Computed values

compound; case; method; remark; energy relative to the preferred configuration with -43m site symmetry [eV]; average Ge nearest-neighbor distance [Å]; length of the shortest bond to germanium [Å]; longest Ge nearest-neighbor bond length [Å]; deviation of the germanium position from the ideal site [Å]; M_tot per dopant [μ_B]
AlP (F-43m) at a substitutional Ge doping level of 7.6×10²⁰ cm⁻³ (P-site dopant fraction x = 3.12%); periodic array of neutral dopants, at the undoped r2SCAN lattice, a competing form, site symmetry 3m; DFT-r2SCAN; not checked against measurements; -0.03; 2.462; 2.423; 2.577; 0.10; 1